First-principles data

With r2SCAN+rVV10, we obtain for the reaction [C4H10O2Si]H* + Ru(EtCp)2 → [C4H10O2Si]Ru(EtCp)* + EtCpH (Ru(EtCp)2 = bis(ethylcyclopentadienyl)ruthenium) at a full inhibitor layer of butyltrihydroxysilane (bound by Si(nBu)(OH)3 + H* → SiC4H11O2* + H2O; 2.8 per nm²) on amorphous SiO2 with 4.1 OH per nm² (1.45 nm² cell) (remark: one patch of a glass that a learned potential made; the slab has a lower form) a Bader charge of the reacting O atom at the transition state of -1.44 e, a Bader charge of the reacting H atom at the transition state of 0.44 e, a Bader charge of the reacting Ru atom at the transition state of 0.76 e and a Bader charge of the reacting C atom at the transition state of -0.20 e.